When HfSeTe (P-3m1) is calculated with PBE (remark: doubtful: it includes the strain energy of another functional's geometry), the formation enthalpy is -1.0 eV atom⁻¹.
We ran PBE on Sr2NiIn4Ga6 (No. 139) and found that its highest spin magnetic moment among all atomic sites is 0.000 μB.
When WV3Si2Ge2 (Pm) is calculated with optB88-vdW, the density of states within about 0.2 eV of the Fermi energy is 0.659 states/eV per atom.
We ran PBE+U on Bi4MnGa7O18 (No. 3) and found that its a is 7.994 Å, its b-axis length is 5.995 Å, its length of lattice vector c is 8.566 Å and its interaxial angle β in the conventional cell is 90.80 degrees.